{"compound": "silver ditungstate (Ag₂W₂O₇)", "space_group": "P1̄", "method": "r2SCAN", "density [g/cm³]": 7.68, "energy above competing phases [meV/atom]": -7, "cohesive energy [eV/atom]": 5.52}
{"compound": "TbWB₄", "space_group": "Pbam", "method": "r2SCAN", "density [g/cm³]": 10.04, "energy above competing phases [meV/atom]": -45}
{"compound": "TaPt₃", "space_group": "P2₁/m", "method": "r2SCAN", "density [g/cm³]": 20.40, "energy above competing phases [meV/atom]": -78, "cohesive energy [eV/atom]": 7.02, "states at Fermi level [per eV per atom]": 0.32}
{"compound": "InNb₃O₉", "space_group": "P2₁/m", "method": "r²SCAN+rVV10", "density [g/cm³]": 5.77, "energy above competing phases [meV/atom]": 62, "cohesive energy [eV/atom]": 6.44}
{"compound": "β-Zr₂N₂S", "method": "r²SCAN+rVV10", "density [g/cm³]": 5.56, "energy above competing phases [meV/atom]": -187, "cohesive energy [eV/atom]": 6.97}
{"compound": "Rb2NaFeF6", "space_group": "Fm-3m", "method": "r²SCAN+U", "density [g/cm³]": 4.01, "energy above competing phases [meV/atom]": -48}
{"compound": "lithium hafnate (Li₂HfO₃)", "space_group": "C2/c", "lab value": "Li2HfO3 (Cc): density = 6.54 g/cm³ (directly measured, not X-ray density)", "method": "r²SCAN+rVV10", "density [g/cm³]": 6.78, "energy above competing phases [meV/atom]": -28, "cohesive energy [eV/atom]": 6.12}
{"compound": "YTiSi", "space_group": "P4/nmm", "system": "NSP calculation", "method": "r²SCAN+rVV10", "density [g/cm³]": 4.46, "cohesive energy [eV/atom]": 5.42, "states at Fermi level [per eV per atom]": 0.971}
{"compound": "LiNi₂Cu₃", "space_group": "R3̄m", "method": "r2SCAN", "density [g/cm³]": 7.92, "energy above competing phases [meV/atom]": 34, "cohesive energy [eV/atom]": 3.75, "states at Fermi level [per eV per atom]": 0.48}
{"compound": "Cs₂PtSe₂", "space_group": "Immm", "method": "r²SCAN+rVV10", "density [g/cm³]": 6.52, "energy above competing phases [meV/atom]": -72, "cohesive energy [eV/atom]": 3.70}
{"compound": "LaYO₂", "space_group": "R3̄m", "method": "r2SCAN", "density [g/cm³]": 5.15, "energy above competing phases [meV/atom]": 120, "cohesive energy [eV/atom]": 6.50, "states at Fermi level [per eV per atom]": 0.15}
{"compound": "HgZn2Te3", "space_group": "Cmc21", "method": "r²SCAN+rVV10", "density [g/cm³]": 6.55, "energy above competing phases [meV/atom]": 7, "cohesive energy [eV/atom]": 2.32}
{"compound": "NH4CdCl3-type rubidium lead iodide", "method": "r²SCAN+rVV10", "density [g/cm³]": 5.25, "energy above competing phases [meV/atom]": -20, "cohesive energy [eV/atom]": 2.79}
{"compound": "GeSiO₄", "space_group": "P3₁21", "method": "r2SCAN", "density [g/cm³]": 3.50, "energy above competing phases [meV/atom]": 49, "cohesive energy [eV/atom]": 5.66}
{"compound": "Sc₂HfTaN₄", "space_group": "P6̄m2", "method": "r2SCAN", "density [g/cm³]": 9.47, "energy above competing phases [meV/atom]": 49, "cohesive energy [eV/atom]": 7.13, "states at Fermi level [per eV per atom]": 0.24}
{"compound": "Re₂Fe₇", "space_group": "P3̄m1", "method": "r2SCAN", "density [g/cm³]": 11.54, "energy above competing phases [meV/atom]": 79, "cohesive energy [eV/atom]": 5.22, "states at Fermi level [per eV per atom]": 0.52}
{"compound": "LiMo₃O₈", "space_group": "C2/m", "method": "r2SCAN", "density [g/cm³]": 4.31, "energy above competing phases [meV/atom]": 82, "cohesive energy [eV/atom]": 5.52}
{"compound": "Sr₂ThO₄", "space_group": "Pbam", "method": "r2SCAN", "density [g/cm³]": 6.56, "energy above competing phases [meV/atom]": 28, "cohesive energy [eV/atom]": 6.46}
{"compound": "Ca3MnZr4(AsO4)8", "space_group": "I-42m", "method": "B3LYP", "density [g/cm³]": 4.57, "energy above competing phases [meV/atom]": 41}
{"compound": "Hf₂ZrN₄", "space_group": "Cmcm", "method": "r²SCAN+rVV10", "density [g/cm³]": 10.05, "energy above competing phases [meV/atom]": -9, "cohesive energy [eV/atom]": 7.44}
{"compound": "Sc₃Rh₂In₃", "space_group": "P6̄2m", "method": "r²SCAN+rVV10", "density [g/cm³]": 7.29, "energy above competing phases [meV/atom]": 25, "cohesive energy [eV/atom]": 4.79, "states at Fermi level [per eV per atom]": 0.56}
{"compound": "Sb₄S₃", "space_group": "R3̄m", "method": "r²SCAN+D4", "density [g/cm³]": 5.19, "energy above competing phases [meV/atom]": 78, "states at Fermi level [per eV per atom]": 0.03}
{"compound": "alpha-PbO2-type SnO2", "space_group": "Pbcn", "lab value": "SnO2 (P42/mnm): cohesive energy = 4.76 eV per atom (heats of formation); SnO2 (phase not stated): density = 6950 kg/m³ (tetragonal)", "method": "r²SCAN+rVV10", "density [g/cm³]": 7.09, "energy above competing phases [meV/atom]": 13, "cohesive energy [eV/atom]": 4.99}
{"compound": "NaYZn₁₇", "space_group": "R3m", "method": "r2SCAN", "density [g/cm³]": 6.88, "energy above competing phases [meV/atom]": 23, "cohesive energy [eV/atom]": 1.76, "states at Fermi level [per eV per atom]": 0.27}